Calculated properties

r²SCAN run on NbPd5 in C2/m finished: lattice parameter a = 4.827 angstrom, lattice parameter b = 8.362 angstrom, c-axis length = 4.783 angstrom, β (conventional cell) = 109.4 °
r²SCAN+D3(BJ) run on Bi3Te2S in P-3m1, Pb substituting for Bi (next to 6 Te), 1 in 18 finished: lattice parameter a = 4.311 angstrom, c-axis length = 23.87 angstrom, average of the 6 shortest interatomic distances from the doping site = 3.194 angstrom, lattice volume change on a per-atom basis = -0.221 %
r²SCAN+D3(BJ) run on PtPdTe₃S in P3m1 finished: lattice parameter a = 3.948 angstrom, c-axis length = 10.01 angstrom, density = 8.808 g/cc, mean NN distance = 2.628 angstrom, average interlayer spacing = 10.01 angstrom
rVV10 run on Hf₃Te₂ in I4/mmm, substitutional zinc on the hafnium site (Zn_Hf) (10-fold site), site fraction 1/15 finished: lattice parameter a = 3.713 angstrom, c-axis length = 18.43 angstrom, average of the 10 shortest interatomic distances from the doping site = 3.063 angstrom, lattice volume change on a per-atom basis = -0.844 %
r²SCAN run on SrPt2ZnIn in I-4m2, Cu substituting for Zn, 1 in 5 finished: lattice parameter a = 4.261 angstrom, c-axis length = 11.72 angstrom, average of the 8 shortest interatomic distances from the doping site = 2.829 angstrom, lattice volume change on a per-atom basis = -0.536 %
r²SCAN run on K₂CoSnO₄ in I4̄ finished: lattice parameter a = 5.946 angstrom, c-axis length = 7.377 angstrom
HSE06 run on ordered Mg₀.₄Cd₀.₆Se₀.₄Te₀.₆ in Imm2 finished: lattice parameter a = 4.497 angstrom, lattice parameter b = 4.501 angstrom, c-axis length = 31.56 angstrom, density = 4.817 g/cc, mean NN distance = 2.716 angstrom, minimum nearest-neighbour distance = 2.617 angstrom
PBEsol run on BaMn2Al9 in P6/mmm, Sn substituting for Al (2-fold site), 11.1% Sn finished: lattice parameter a = 8.182 angstrom, c-axis length = 3.886 angstrom, average of the 2 shortest interatomic distances from the doping site = 2.440 angstrom, lattice volume change on a per-atom basis = 3.833 %
r²SCAN run on magnesium orthosilicate in P3̄m1, substitutional selenium on the silicon site (Se_Si), site fraction 1/6 finished: lattice parameter a = 5.954 angstrom, c-axis length = 4.837 angstrom, average of the 4 shortest interatomic distances from the doping site = 1.872 angstrom, lattice volume change on a per-atom basis = 2.234 %
PBEsol run on CaRhFeAs₂ in F222 finished: lattice parameter a = 5.673 angstrom, lattice parameter b = 5.674 angstrom, c-axis length = 10.52 angstrom, density = 6.841 g/cc, mean NN distance = 2.531 angstrom, average distance between As and its 5 nearest neighbours = 2.443 angstrom
r²SCAN+D3(BJ) run on Bi2Sb4Se4Te5 in P1, P substituting for Sb (site 3 of 4), 1 in 8 finished: lattice parameter a = 4.189 angstrom, lattice parameter b = 10.42 angstrom, c-axis length = 11.08 angstrom, average of the 6 shortest interatomic distances from the doping site = 2.944 angstrom, lattice volume change on a per-atom basis = -1.001 %
r²SCAN run on LaCuS₂ in P2₁/c, substitutional cadmium on the copper site (Cd_Cu), x_Cd = 12.5% finished: lattice parameter a = 6.602 angstrom, lattice parameter b = 7.396 angstrom, c-axis length = 7.166 angstrom, average of the 5 shortest interatomic distances from the doping site = 2.690 angstrom, lattice volume change on a per-atom basis = 4.295 %
r²SCAN run on MgRh₂Al in P4/mmm finished: lattice parameter a = 3.012 angstrom, c-axis length = 6.131 angstrom
r²SCAN+D3(BJ) run on 1T-VS2 in P-3m1, Sc substituting for V, 1 in 9 finished: lattice parameter a = 3.281 angstrom, c-axis length = 5.715 angstrom, average of the 6 shortest interatomic distances from the doping site = 2.476 angstrom, lattice volume change on a per-atom basis = 2.396 %
PBEsol run on W₂Al, (112̄0) surface slab, around 13 Å thick, {110} surface in the parent cubic setting finished: lattice parameter a = 2.708 angstrom, lattice parameter b = 7.666 angstrom, mean NN distance = 2.627 angstrom, height difference Δz between the highest and lowest atoms = 11.30 angstrom
r²SCAN run on Tl₄ZrTe₄ in C2/m finished: lattice parameter a = 15.02 angstrom, lattice parameter b = 4.355 angstrom, c-axis length = 11.26 angstrom
r²SCAN run on ordered GaP₀.₁₂₅As₀.₈₇₅ in I4̄2m finished: lattice parameter a = 5.644 angstrom, c-axis length = 22.52 angstrom
PBEsol run on NaMg2AlSeS3 in Cm finished: lattice parameter a = 8.580 angstrom, lattice parameter b = 8.664 angstrom, c-axis length = 6.542 angstrom, density = 2.437 g/cc, mean NN distance = 2.379 angstrom, β (conventional cell) = 129.9 °
PBEsol run on InGa₆Sb₇ in P1 finished: lattice parameter a = 6.170 angstrom, lattice parameter b = 7.559 angstrom, c-axis length = 9.755 angstrom
r²SCAN run on Ru₃PtAl₄ in Pmmm, substitutional gallium on the aluminum site (Ga_Al) (next to 6 Al, 2 Pt and 6 Ru), site fraction 1/16 finished: lattice parameter a = 3.042 angstrom, lattice parameter b = 4.197 angstrom, c-axis length = 8.427 angstrom, average of the 14 shortest interatomic distances from the doping site = 2.774 angstrom, lattice volume change on a per-atom basis = 0.129 %
r²SCAN run on NbCu2 in P6/mmm, Mo substituting for Nb, 1 in 12 finished: lattice parameter a = 4.254 angstrom, c-axis length = 2.570 angstrom, average of the 14 shortest interatomic distances from the doping site = 2.725 angstrom, lattice volume change on a per-atom basis = -0.453 %
r²SCAN run on ScTiAl₆ in P4/mmm, substitutional silicon on the aluminum site (Si_Al) (next to 8 Al, 2 Sc and 2 Ti), site fraction 1/24 finished: lattice parameter a = 4.021 angstrom, c-axis length = 7.994 angstrom, average of the 12 shortest interatomic distances from the doping site = 2.826 angstrom, lattice volume change on a per-atom basis = -0.583 %
r²SCAN run on ordered Sn₀.₁₈₇₅Ge₀.₄₃₇₅Si₀.₃₇₅ in Cm, substitutional phosphorus on the germanium site (P_Ge) (site 2 of 7), site fraction 1/14 finished: lattice parameter a = 26.60 angstrom, lattice parameter b = 4.056 angstrom, c-axis length = 7.065 angstrom, average of the 4 shortest interatomic distances from the doping site = 2.558 angstrom, lattice volume change on a per-atom basis = -0.433 %
r²SCAN run on K₂Mg₂Si₂O₇ in P3̄1m finished: lattice parameter a = 5.080 angstrom, c-axis length = 6.591 angstrom